## In₃Ga₂Al₂P₇ (I4̄m2, No. 119)
PET-OMAD-S (machine-learned potential) results
second-order elastic constant C44: 46.53 GPa
Hill-averaged Poisson ratio: 0.289
empirically estimated Vickers hardness: 5.452 GPa
polycrystalline longitudinal elastic wave velocity vl: 5.512 km s⁻¹
S-wave velocity of the polycrystalline material: 3.004 km s⁻¹
ΘD (elastic): 354.0 K

## Zr₂AgAl (P4/mmm, No. 123), +1.5% strain along [110], no Poisson relaxation
EAM (force field) results
lowest optical phonon frequency at Γ (imaginary shown as negative): 77.85 cm-1

## IrAl3 (P2/c)
HISS results
remark: doubtful: differences from other cells or methods may come from unequal k-meshes, smearings or other settings
mean density of states in a window of roughly ±0.2 eV centred on EF: 0.221 states/eV per atom

## Al7As2Sb5 (R3m), +1% uniaxial strain along [11-20]
r2SCAN results
remark: without LO-TO splitting
highest optical phonon frequency at Γ: 365 cm-1

## δ-Pd₂Al₃, pressurized to 3 GPa
HSE06 results
mean density of states in a window of roughly ±0.2 eV centred on EF: 0.202 states/eV per atom

## Cs2RbIr3S6 (Cm)
HSE06 results
average bond length from Cs to its 16 closest atoms: 3.665 angstrom
average bond length from Rb to its 16 closest atoms: 3.664 angstrom

## Y₃GaO₆ (R3, No. 146)
PBEsol results
average volume per atom: 13 Å^3/atom

## Zn₅S₃SeTe (R3m, No. 160)
HSE06 results
calculated bandgap energy: 1.2 eV

## In₄Bi₃P (P4̄3m, No. 215)
PBEsol results
calculated bandgap energy: 0.0 eV

## AlBN2 (P-4m2), at 7.5 GPa
r2SCAN results
dilatation ΔV/V: -2.534 %

## Bi₄S₄ICl₃ (P3m1, No. 156)
r2SCAN+D4 results
remark: doubtful: it includes the strain energy of another functional's geometry
mixing enthalpy with respect to P3m1 BiSCl and P3m1 BiSI: 3.696 meV per atom

## NaLiAu2F8 (C2/m), +3.6% biaxial strain in the (001) plane, other dimensions held
HSE06 results
remark: without LO-TO splitting
highest optical phonon frequency at Γ: 606 cm-1